4H-carborundum (space group P6₃mc), (Oᵢ–Oᵢ) defect complex, 4H polytype, charge -1, spin 1/2, about C1 symmetry, nucleus: Si with 1 O at 1.81 Å and 4 C at 1.90 to 2.00 Å, 2.0 Å from the atom with the most spin
functional: HSE06
remark: this charge is never the stable one; the isotropic part lacks core polarization
principal ²⁹Si hyperfine value (smallest in size): 5.59 MHz
principal ²⁹Si hyperfine value (middle in size): 13.9 MHz
principal ²⁹Si hyperfine value (largest in size): 14.6 MHz

diamond cubic Si (space group Fd-3m), Al on Si's site next to interstitial Fe, charge 0, spin 3/2, about Cs symmetry, nucleus: Si with 4 Si at 2.36 to 2.42 Å and 1 Fe at 2.72 Å, 2.72 Å from the atom with the most spin, mean of 2 alike
functional: HSE06
remark: the isotropic part lacks core polarization
principal ²⁹Si hyperfine value (smallest in size): -5.75 MHz
principal ²⁹Si hyperfine value (middle in size): -6.55 MHz
principal ²⁹Si hyperfine value (largest in size): -9.18 MHz

β-trisilicon tetranitride, (V_N–Mg_Si) defect complex, charge 0, spin 1/2, on the N site with 3 Si at a mean 1.73 Å, about Cs symmetry, nucleus: Si with 4 N at 1.72 to 1.76 Å, 4.75 Å from the atom with the most spin, mean of 2 alike
functional: HSE06
remark: this charge is never the stable one; the isotropic part lacks core polarization
principal ²⁹Si hyperfine value (smallest in size): -6.21 MHz
principal ²⁹Si hyperfine value (middle in size): -6.34 MHz
principal ²⁹Si hyperfine value (largest in size): -7.60 MHz

α-quartz silicon(IV) oxide, Ptᵢ defect, charge -1, spin 1/2, about C1 symmetry, nucleus: Si with 4 O at 1.66 to 1.86 Å and 1 Pt at 2.20 Å, 2.2 Å from the atom with the most spin
functional: HSE06
remark: this charge is never the stable one; the isotropic part lacks core polarization
principal ²⁹Si hyperfine value (smallest in size): -85.2 MHz
principal ²⁹Si hyperfine value (middle in size): -86.9 MHz
principal ²⁹Si hyperfine value (largest in size): -105 MHz

zirconium(IV) silicate (space group I4₁/amd), V_Si defect, charge -1, spin 1/2, about C1 symmetry, nucleus: Si with 4 O at 1.62 to 1.63 Å, 2.94 Å from the atom with the most spin
functional: HSE06
remark: the state is in doubt; the isotropic part lacks core polarization
principal ²⁹Si hyperfine value (smallest in size): 0.31 MHz
principal ²⁹Si hyperfine value (middle in size): 0.34 MHz
principal ²⁹Si hyperfine value (largest in size): -1.15 MHz

zincblende Si₀.₅Ge₀.₅, Cu_Si defect, an ordered alloy, charge 0, spin 1/2, about Cs symmetry, nucleus: Si with 4 Ge at 2.40 to 2.41 Å, 5.99 Å from the atom with the most spin
functional: HSE06
remark: not the lowest state that a search found; not HSE06's ground state; probably depends on the cell's size; a mean over unlike nuclei or directions; sensitive to the k-mesh; rough, as it's sensitive to the k-mesh; the isotropic part lacks core polarization
principal ²⁹Si hyperfine value (smallest in size): -15.1 MHz
principal ²⁹Si hyperfine value (middle in size): -15.9 MHz
principal ²⁹Si hyperfine value (largest in size): -32.7 MHz

disilicon dinitride oxide (space group Cmc2₁), (V_Si–O_N) defect complex, charge -2, spin 1/2, about C1 symmetry, nucleus: Si with 1 O at 1.63 Å and 3 N at 1.66 to 1.73 Å, 1.66 Å from the atom with the most spin
functional: HSE06
remark: the isotropic part lacks core polarization
principal ²⁹Si hyperfine value (smallest in size): 22.1 MHz
principal ²⁹Si hyperfine value (middle in size): 27.3 MHz
principal ²⁹Si hyperfine value (largest in size): 27.8 MHz

hafnium(IV) silicate (space group I4₁/amd), V_Hf defect, charge -1, spin 1/2, about C1 symmetry, nucleus: Si with 4 O at 1.61 to 1.69 Å, 1.69 Å from the atom with the most spin
functional: HSE06
remark: this charge is never the stable one; the isotropic part lacks core polarization
principal ²⁹Si hyperfine value (smallest in size): 30.8 MHz
principal ²⁹Si hyperfine value (middle in size): 33.5 MHz
principal ²⁹Si hyperfine value (largest in size): 34.3 MHz